DFT results

With r²SCAN, we obtain for tetragonal LiRu2Tl in I4/mmm, no. 139 a density of states within about 0.2 eV of the Fermi energy of 0.645 states/eV per atom, a mean carrier speed at the Fermi energy of 5.165 10⁵ m/s, a spin polarisation in the vicinity of the Fermi level of -19.66 % and a largest on-site spin moment of 1.599 Bohr magnetons.

With PBEsol, we obtain for orthorhombic Rh2Co3Cu3Al8 in Pmm2, no. 25 (+3.38% shear, axes [100] and [010]) an average nearest-neighbour interatomic distance of 2.464 Å, a shortest bond length from Co to its first coordination sphere of 2.421 Å and a first-shell Co bond distance (max.) of 2.511 Å.